First-principles data

bare wurtzite ZnO(10-10), ordered monolayer of the phosphonic acid C11H25O4P (R-PO(OH)2 → RPO3H* + H*, R = 11-hydroxyundecyl, H* on a surface anion)
functional: BEEF-vdW on rev-vdW-DF2 geometries
remark: this kind of calculation missed its lab check; at one density or more, a proton has passed between the heads, so the equation gives their average form; at one density or more, protons moved, so the layer isn't quite the equation's product
packing density with the lowest energy per molecule among 2.39, 2.98 and 3.98: 2.98 molecules/nm²

clean Si0.75Ge0.25(001)-(2×1) surface, pseudomorphically strained to Si (−1.0% strain), reaction Pb (adatom) + Si (top layer) → Pb (top layer) + Si (adatom) (an adatom's exchange into the top layer), cell cross-section 2.36 nm² parallel to the surface
functional: HSE06-D3(BJ)//r2SCAN+rVV10
remark: not checked against measurements; one random arrangement of the alloy
reaction energy (ΔE_rxn): 0.39 eV

one Ti atom on free-standing pristine monolayer 1H-WSe2, at 4% biaxial tension
functional: HSE06+rVV10 on r2SCAN+rVV10 geometries
remark: the same calculation in r2SCAN+rVV10 missed its lab check; at its deepest site the atom has taken the place of one W, which it pushed off
E_bind at the most favourable binding site, free-atom reference, positive when bound: 3.98 eV

an O vacancy with added 2 H near the interface of Al2O3 on In0.5Ga0.5As(110), 0.3 Å into the amorphous Al2O3 from interface 1, the upper (110) face of In0.5Ga0.5As against Al2O3
functional: DFT-HSE06
remark: one site in one model; this method missed its lab check
A_iso(75As) of the atom with the highest spin population, q = +1: 13.4 MHz